compound; system; theory; remark; typical distance from N to the nearest atom of the same element [Å]; typical nearest-neighbor distance d_NN from N sites to Ti atoms [Å]; typical nearest-neighbor distance d_NN from N sites to Ta atoms [Å]; typical distance from Ti to the nearest atom of the same element [Å]; typical nearest-neighbor distance d_NN from Ti sites to Ta atoms [Å]; typical distance from Ta to the nearest atom of the same element [Å]
amorphous phase of Ta₅₄Ti₃₆N₁₀; melt-quenched; GGA-PBEsol; a learned potential made the glass; 3.66; 2.04; 2.11; 2.73; 2.70; 2.74